DFT results

Calculations on Ba2BiCoO6 (space group I4/mmm) (ion: O, by: vacancy, directions: 3) with r²SCAN+U (on a learned potential's structures, which DFT didn't relax again where its forces were small, with any size correction from that potential's own relaxations) yield an activation barrier for oxygen vacancy migration in three dimensions of 0.89 eV.
With r²SCAN (on a learned potential's structures, which DFT didn't relax again where its forces were small, with any size correction from that potential's own relaxations), we obtain for rhombohedral KNbO3 (ion: O, by: vacancy, directions: 3) an activation barrier for oxygen vacancy migration in three dimensions of 0.50 eV.
Calculations on La4Co3WO12 (space group P21/c) (ion: O, by: vacancy, directions: 3) with r²SCAN+U (on a learned potential's structures, which DFT didn't relax again where its forces were small, with any size correction from that potential's own relaxations) (remark: here with no correction for the supercell's size) yield an activation barrier for oxygen vacancy migration in three dimensions of 0.49 eV.
With r²SCAN (on a learned potential's structures, which DFT didn't relax again where its forces were small, with any size correction from that potential's own relaxations), we obtain for ZnBeO2 (space group Ia-3d) (ion: O, by: vacancy, directions: 3) an activation barrier for oxygen vacancy migration in three dimensions of 1.32 eV.